According to r2SCAN ΔSCF on r2SCAN+rVV10 geometries, a surface Zn atom (bonded to 4 O; 1.1 Å below the adsorbate-free surface's top heavy atom) beside the adsorbed product of the step OH* + tBuOH → OtBu* + H2O on hydroxylated w-ZnO(0001) with a bridging OH coverage of 5.6 nm⁻² (surface coverage 0.92 nm⁻²) (remark: the slab has an unscreened polarization field; the slab's own field lowers the top's lines by roughly 0.2 eV against the substrate's; the product may have lower forms) has a Zn 2p3/2 chemical shift referenced to the substrate's own Zn 2p3/2 line of 0.47 eV and an initial-state term of ΔEB(Zn 2p3/2) relative to the substrate line of 0.18 eV.